Computed values

Task: estimate the HSE06 (partly with r²SCAN force constants) + T-matrix and Boltzmann transport result for aluminum at the zinc position in zinc-blende ZnTe (charge +1, no free-carrier scattering) (remark: the same calculation in r2SCAN missed its lab check on dopants that give free carriers; the defect's scattering is probably a little low).
Answer: threshold defect concentration (lowering the lattice thermal conductivity at 300 K by 10%) 9.7e+19 cm⁻³

Q: What does r²SCAN ΔSCF give for an O atom (neighbours Ga at 1.88 Å (which has 5 O), Ga at 2.00 Å (5 O), In at 2.17 Å (6 O)) in a-InGaZnO (In:Ga:Zn = 3:1:1) (defect-free, quenched sample 5) (remark: not checked against measurements; a learned potential made the glass)?
A: The core-level O 1s binding-energy shift (relative to its element's mean in the defect-free film) is -0.03 eV.